Relaxed structures from a DFT study of the reaction Si3H8* → SiH3SiH2SiH2* + H* on Si-terminated Mo3Si(110) precovered with 7.4 Br per nm²

They can include metastable forms and reference structures, such as a clean host or a free molecule. Learned potentials proposed many of the starting structures, and made any amorphous part.

A slab (Br10Mo48Si24), relaxed in rev-vdW-DF2 with the first 32 atoms held:
82
Lattice="11.9807 0 0 -3.9936 11.2955 0 0 0 27.5" pbc="T T F"
Si 5.99 0 6
Si 9.984 1.412 6
Si 1.997 2.824 6
Si 5.99 4.236 6
Si -1.997 5.648 6
Si 1.997 7.06 6
Si 5.99 8.472 6
Si -1.997 9.884 6
Mo 0.499 0.706 6.865
Mo 3.494 0.706 6.865
Mo -0.499 3.53 6.865
Mo 8.486 3.53 6.865
Mo 4.493 6.354 6.865
Mo 7.488 6.354 6.865
Mo 0.499 9.178 6.865
Mo 3.494 9.178 6.865
Mo 7.987 0.706 7.729
Mo 5.99 2.118 7.729
Mo 3.994 3.53 7.729
Mo 1.997 4.942 7.729
Mo 0 6.354 7.729
Mo -1.997 7.766 7.729
Mo 7.987 9.178 7.729
Mo 5.99 10.589 7.729
Mo 1.498 2.118 8.594
Mo 10.483 2.118 8.594
Mo 6.489 4.942 8.594
Mo 9.485 4.942 8.594
Mo 2.496 7.766 8.594
Mo 5.491 7.766 8.594
Mo -1.498 10.589 8.594
Mo 1.498 10.589 8.594
Si 11.963 0.011 9.42
Si 7.995 2.816 9.412
Si 0.008 4.243 9.41
Si 3.983 5.652 9.431
Si 0.011 8.459 9.422
Si 4.01 9.894 9.428
Si 4.004 1.428 9.454
Si 7.983 7.072 9.466
Mo 6.55 0.795 10.328
Mo 2.562 3.621 10.324
Mo -1.463 6.439 10.307
Mo -2.536 9.114 10.337
Mo 6.542 9.255 10.341
Mo 9.417 0.604 10.405
Mo 5.434 3.482 10.351
Mo 1.454 6.254 10.354
Mo 2.006 0.693 11.124
Mo 0.016 2.139 11.094
Mo 9.983 3.54 11.083
Mo 7.974 4.941 11.139
Mo 5.969 6.309 11.129
Mo 3.994 7.757 11.146
Mo 2.004 9.2 11.088
Mo -0.019 10.585 11.094
Mo 7.606 2.339 12.035
Mo -0.43 7.931 12.033
Mo 7.68 10.771 12.041
Mo 4.397 2.045 12.108
Mo 0.354 4.706 12.071
Mo 8.454 7.659 12.124
Mo 3.582 5.107 12.213
Mo 4.307 10.32 12.21
Si 10.035 1.454 12.722
Si 2.05 2.859 12.676
Si -2.002 5.719 12.703
Si 2.007 7.092 12.666
Si 5.998 8.433 12.666
Si 1.971 11.286 12.653
Si 5.994 4.245 12.868
Si -1.973 9.856 12.852
Br 11.424 0.41 14.505
Br 8.548 2.274 14.484
Br 0.843 7.972 14.487
Br 5.079 0.999 14.58
Br -0.721 4.809 14.564
Br 7.243 7.984 14.589
Br 3.157 5.242 14.748
Br 4.179 10.088 14.737
Br 6.416 4.615 15.108
Br -1.702 10.122 15.138
